Computed values

Formula & Space group & Case & Method & Remark & Result \\
\hline
TaWCo9Cu & R3m, rhombohedral & Zr-on-Ta substitution, 1 in 4 & r²SCAN+rVV10 & - & DOS within ~0.4 eV of E_F 0.758 states/eV per atom; spin polarization P close to the Fermi level -61.75 %; M_tot per cell 39.76 μB; largest local spin magnetic moment μ_spin 1.649 μB \\
BaMn3As3 & P63/m, hexagonal & - & EV93 & - & DOS within ~0.4 eV of E_F 0.723 states/eV per atom; spin polarization P close to the Fermi level 41.12 %; largest local spin magnetic moment μ_spin 0.561 μB \\
TlIn7Te4 & Cm & - & LDA & - & DOS within ~0.4 eV of E_F 0.305 states/eV per atom \\
Sc4Ru2GaSn & R-3m, rhombohedral & - & HSE06 & - & DOS within ~0.4 eV of E_F 0.391 states/eV per atom \\
MnPd14Ga & P4/mmm, tetragonal & Zn-on-Pd substitution (site 2 of 5), 1 in 28 & AM05 & - & DOS within ~0.4 eV of E_F 1.092 states/eV per atom; spin polarization P close to the Fermi level 0.10 %; largest local spin magnetic moment μ_spin 3.820 μB \\
Pt2Sn3 & P63/mmc, hexagonal & - & v2-sregTM & - & DOS within ~0.4 eV of E_F 0.324 states/eV per atom \\
La4BiAsSe2 & P2/m, monoclinic & Pb-on-Bi substitution, 16.7% Pb & HISS & - & DOS within ~0.4 eV of E_F 0.313 states/eV per atom \\
α-titanium(II) oxide & C2/m, monoclinic & - & OFR2 & doubtful: the average over energy may be far from the value at the Fermi level itself, and can even change the other way & DOS within ~0.4 eV of E_F 0.414 states/eV per atom \\
Ti2VMo5N4 & Pmm2 & neutral N interstitial, 24-atom cell & HSE06 & - & DOS within ~0.4 eV of E_F 0.385 states/eV per atom \\
La2IrNi4Sb3 & P-4m2, tetragonal & - & r2SCAN & - & DOS within ~0.4 eV of E_F 0.873 states/eV per atom \\
ZrNbCN & Pmm2, orthorhombic & neutral missing Zr atom (next to 4 C and 2 N), 32-atom cell & optB88-vdW & - & DOS within ~0.4 eV of E_F 0.314 states/eV per atom \\
Hf5TiN6 & P-6m2, hexagonal & Sn-on-Ti substitution, 1 in 4 & r2SCAN & - & DOS within ~0.4 eV of E_F 0.264 states/eV per atom \\
MgRh2Si & Fm-3m, cubic & neutral Si on the Mg site, 32-atom cell & r2SCAN & - & DOS within ~0.4 eV of E_F 0.481 states/eV per atom \\
Ta3B2 & P4/mbm, tetragonal & P-on-B substitution, 1 in 12 & PBEsol & - & DOS within ~0.4 eV of E_F 0.258 states/eV per atom \\
W2SiN & P2, monoclinic & - & r²SCAN-L & - & DOS within ~0.4 eV of E_F 0.405 states/eV per atom \\
LuCuO3 & R-3c, rhombohedral & - & r2SCAN & - & DOS within ~0.4 eV of E_F 0.259 states/eV per atom \\
Ti3NbN & R-3m, rhombohedral & vanadium-on-Nb substitution, 1 in 7 & PBEsol & - & DOS within ~0.4 eV of E_F 0.696 states/eV per atom \\
Ti5Sn3 & P63/mcm, hexagonal & Be-on-Sn substitution, 1 in 12 & PBEsol & - & DOS within ~0.4 eV of E_F 0.889 states/eV per atom \\
Hf3Mn2Ir & P4/mmm, tetragonal & - & r²SCAN+rVV10 & - & DOS within ~0.4 eV of E_F 0.632 states/eV per atom; spin polarization P close to the Fermi level -57.49 %; largest local spin magnetic moment μ_spin 0.607 μB \\
kappa-Zr9Mo4O3 & - & Ta-on-Zr substitution (14-fold site), 1 in 18 & PBEsol & - & DOS within ~0.4 eV of E_F 0.691 states/eV per atom \\
Zr3C2S & P63/mmc, hexagonal & N-on-C substitution, 1 in 16 & r2SCAN & - & DOS within ~0.4 eV of E_F 0.243 states/eV per atom \\
PtAuB2 & F222 & - & MVS & - & DOS within ~0.4 eV of E_F 0.269 states/eV per atom \\
Au4InBiSb2 & I4/mmm & neutral In-on-Bi antisite, 32-atom cell & r²SCAN+SOC & - & DOS within ~0.4 eV of E_F 0.452 states/eV per atom \\
Mg5Rh6Bi & Cmmm & - & N12 & - & DOS within ~0.4 eV of E_F 0.409 states/eV per atom \\
Fe3Co4Al & P4/mmm, tetragonal & - & SOGGA & - & DOS within ~0.4 eV of E_F 0.684 states/eV per atom; spin polarization P close to the Fermi level -45.17 %; largest local spin magnetic moment μ_spin 2.747 μB \\
Ti4InC2P & P-6m2, hexagonal & Sc-on-Ti substitution (site 2 of 2), 1 in 16 & r2SCAN & - & DOS within ~0.4 eV of E_F 0.467 states/eV per atom \\
Ag5Cu2 & I4/mmm, tetragonal & neutral missing Ag atom (site 3 of 3), 35-atom cell & r2SCAN & - & DOS within ~0.4 eV of E_F 0.266 states/eV per atom \\
In3Te & R-3m & - & HSE06 & - & DOS within ~0.4 eV of E_F 0.372 states/eV per atom \\
FeAl6 & Cmcm & Zn substituting for Al (site 2 of 3), 1 in 24 & BEEF-vdW & - & DOS within ~0.4 eV of E_F 0.323 states/eV per atom \\
NbPd9Ag2 & P4/mmm, tetragonal & - & HSEsol & - & DOS within ~0.4 eV of E_F 0.503 states/eV per atom \\
LaPd9In2 & P4/mmm, tetragonal & - & r²SCAN+SOC & - & DOS within ~0.4 eV of E_F 0.598 states/eV per atom \\
TiTaC2 & R-3m, rhombohedral & Mn-on-Ta substitution (site 1 of 2), 25% Mn & r2SCAN & - & DOS within ~0.4 eV of E_F 0.244 states/eV per atom; spin polarization P close to the Fermi level -8.94 %; M_tot per cell 2.435 μB; largest local spin magnetic moment μ_spin 2.588 μB \\